Simulation summary

crystal	system	functional	remark	log10 of net reaction events per site per second at 150 °C, disregarding competing reactions	log10 of net reaction events per site per second at 250 °C, disregarding competing reactions	log10 of net reaction events per site per second at 350 °C, disregarding competing reactions
amorphous SiO2 surface with an OH density of 4.1 nm⁻²	reaction O-H* + Hf(NMe2)4 → O-Hf(NMe2)3* + HNMe2 (Hf(NMe2)4 = tetrakis(dimethylamido)hafnium) at a full inhibitor layer of trimethoxy(propyl)silane (bound by Si(nPr)(OMe)3 + H* → SiC5H13O2* + CH4O; 2.8 per nm²), 10 Pa gas pressure, 1.45 nm² cell	transition-state theory on HSE06-D3(BJ)//r²SCAN+rVV10	not checked against measurements; from a constrained structure, not a true saddle; one patch of a glass that a learned potential made; the slab has a lower form; with estimated vibrations	-29.7	-25.1	-21.9